DFT results

Calculations on O_i near the a-Al<sub>2</sub>O<sub>3</sub>/a-InGaZn<sub>4</sub>O<sub>7</sub> interface (2.3 Å deep in the amorphous Al<sub>2</sub>O<sub>3</sub> measured from interface #2, number of Al bonds 3 for charge 0 e and 3 for charge -2 e) with r²SCAN (remark: one site in one model; shallow levels aren't counted; the defect moves or rebonds away from this site) yield a lowest-formation-energy charge state with the Fermi level at the valence band edge of amorphous InGaZn<sub>4</sub>O<sub>7</sub> of 0.00 e and a stable charge q with the Fermi energy at the amorphous InGaZn<sub>4</sub>O<sub>7</sub> conduction-band edge of -2 e.
Calculations on cleavage of the TaBr<sub>4</sub>–Br bond in gas-phase TaBr<sub>5</sub> with PBE0-D3(BJ)//ωB97X-D3(BJ) (remark: not checked against measurements) yield an energy required to break the bond at T = 0 K of 2.88 eV.
Calculations on the reaction Ru* + 2 Hhfac(g) → Ru(hfac)2(g) + H2(g) at the added Ru atom (originally bonded to 3 Ru) on (0001) surface of ruthenium with one adatom (1.57 nm^2 surface supercell) with rev-vdW-DF2//r2SCAN+rVV10 (remark: not checked against measurements; its electronic state is in doubt) yield a total reaction energy per atom removed of 0.58 eV.
Calculations on the aqueous conversion of [Hf(C3H4O3)(OH)2(H2O)3] (pentagonal bipyramidal, singlet, ligand bound by 1 alcohol O and 1 carboxyl O) to [Hf(C3H5O3)(OH)3(H2O)] (octahedral, singlet, ligand bound by 1 alcohol OH and 1 carboxyl O, protonated at coordinated alcohol O) (balanced by liquid water; ligand, in any protonation state: L-lactate) with PBE0-D3(BJ)/SMD//B3LYP-D4 with no outer waters (remark: not checked against measurements) yield a ΔG⦵ at 25 °C of -21.7 kJ mol⁻¹.
Calculations on gaseous TaH2F⁺ (doublet, cation of: fluorodihydridotantalum) with ωB97X-D3(BJ) yield a r(Ta-H) (center to ligand) of 1.732 Å, a tantalum–fluorine distance of 1.785 Å, a F–Ta–H angle of 107 deg and a θ_H-Ta-H of 110 deg.
Calculations on gaseous HfBr(NMe2) (name: bromo(dimethylamido)hafnium) with ωB97M-V//ωB97X-D3(BJ) (remark: the spin-orbit correction may lower a closed shell slightly too much) yield an electronic energy difference (triplet minus singlet) of 0.66 eV.
Calculations on a surface Hf atom (bonded to 6 O, and to F of the adsorbate; 1.6 Å below the adsorbate-free surface's top heavy atom; one of 2 alike) beside intact adsorbed WF6 on hydroxylated monoclinic HfO2(-111), with 2.3 terminal OH and 2.3 bridging OH per nm² (coverage 0.76 per nm²) with r2SCAN ΔSCF on r2SCAN+rVV10 geometries (remark: its lab check passed, but had no case like this; less sure for a transition metal in a compound) yield a hafnium 4f7/2 core-electron binding energy shift (ΔCEBE) from the same level in the substrate of 0.30 eV, an initial-state Hf 4f7/2 chemical shift referenced to the substrate signal of 0.10 eV and a final-state relaxation term in BE(Hf 4f7/2) − BE(substrate Hf 4f7/2) of 0.20 eV.
Calculations on the gas-phase reaction Cu(NEtMe) → Cu(NHMe) + C2H4 with ωB97M-V//PBE0-D3(BJ) in PySCF (remark: not checked against measurements) yield a ΔH<sub>rxn</sub> at 298 K of 82.8 kJ mol⁻¹.
Calculations on the reaction OH(surface) + 1/2 F2(g) → F(surface) + 1/2 O2(g) + 1/2 H2(g) on hydroxylated rutile SnO2(110), with 4.7 terminal OH and 4.7 bridging OH per nm², after replacing 4.7 OH per nm² by F (1.29 nm² cell) with RPBE//r2SCAN+rVV10 (remark: not checked against measurements; sensitive to the slab's thickness) yield a ΔE<sub>r</sub> averaged over coverage from 0 to this value of -0.65 eV.
With LAK on r2SCAN geometries, we obtain for an H atom (neighbours In at 1.92 Å (which has 4 O), In at 2.02 Å (4 O); nearest O at 2.67 and 2.75 Å) at an O vacancy holding one H (charge -1; as H on metal; the missing O was bonded to 3 In; nearest metals In at 2.0 Å, In at 2.0 Å, In at 2.2 Å, In at 3.3 Å and In at 3.8 Å) in amorphous In-Zn oxide (In:Zn = 2:1) (remark: such values missed their lab check, which had only other elements; a learned potential made the glass; the structure isn't a minimum in HSE06; it may ionize in a larger cell; metals trap two of the electrons, and in HSE06 such forms are almost never as stable as charge +1; includes a lasting rearrangement of the glass) a ²H quadrupole coupling constant C_Q of 0.059 MHz and a η<sub>Q</sub> of 0.11.
With CCSD(T)//ωB97X-D3(BJ), we obtain for the gas-phase dissociative ionization e⁻ + AlH(iBu) → AlH⁺ + iBu + 2 e⁻ (remark: not checked against measurements) a minimum energy thermochemically required for the reaction at 0 K of 10.05 eV.
Calculations on gaseous CuCl(OH) (name: chloro(hydroxo)copper) with r2SCAN-D4//ωB97X-D3(BJ) (remark: not checked against measurements; the double hybrid and the other functionals disagree) yield a vertical electron affinity of 2.91 eV, an adiabatic electron affinity EA_ad of 2.96 eV and a negative-ion vertical detachment energy of 3.14 eV.
With HSE06 ΔSCF, we obtain for the mean line of the regular O atoms inside the β-Ga2O3 in a stack of a-SiO<sub>2</sub>/(-201) β-Ga<sub>2</sub>O<sub>3</sub> heterostructure (remark: one small model of the interface) a core-level O 1s binding energy (from the valence band maximum of β-Ga2O3, calibrated to one measured line) of 527.84 eV.
With r²SCAN, we obtain for an O atom (bonded to 2 In, 1 Ga and 1 Zn; to 1 In, 1 Ga and 1 Zn without the defect; 2.54 Å from the defect) at an O vacancy holding one H (charge -1; as H on metal; the missing O was bonded to 1 In and 2 Ga; nearest metals Ga at 1.5 Å, In at 1.6 Å, Ga at 2.3 Å, Ga at 3.3 Å and Zn at 3.6 Å) in amorphous In-Ga-Zn-O (In:Ga:Zn = 1:4:1) (remark: such values missed their lab check; a learned potential made the glass; metals trap two of the electrons, and in HSE06 such forms are almost never as stable as charge +1) a ¹⁷O NMR quadrupolar coupling parameter C_Q of -3.99 MHz and a η<sub>Q</sub> of 0.64.
With r2SCAN on r2SCAN+rVV10 geometries, we obtain for a Cl atom (in Cl3Ti; bonded to Ti; accepting an H bond from N; Cl-Ti 2.31 Å; one of 2 alike) of the adsorbed product of the step N-H* + TiCl4 → N-TiCl3* + HCl on TiN(111), with a full layer of NH in the places of the next N (coverage 1.08 per nm²) (remark: an idealized termination; the product may have lower forms) a ground-state partial charge on Cl from Bader analysis of -0.61 e, a final-state Bader charge of Cl, including the core-hole charge of 0.02 e and a ΔN<sub>Bader</sub> of the adsorbate (core-hole state minus ground state, overestimates charge transfer) of 0.58.
Calculations on a substitutional vanadium impurity at the titanium site in rutile titanium dioxide with HSE06 yield a V–O nearest-neighbour bond length for charge +1 of 1.71 Å, a vanadium displacement from the lattice site in the +1 charge state of 0.28 Å, a V–O nearest-neighbour bond length for charge 0 of 1.72 Å, a vanadium displacement from the lattice site in the 0 charge state of 0.18 Å, a V–O nearest-neighbour bond length for charge -1 of 2.00 Å and a vanadium displacement from the lattice site in the -1 charge state of 0.00 Å.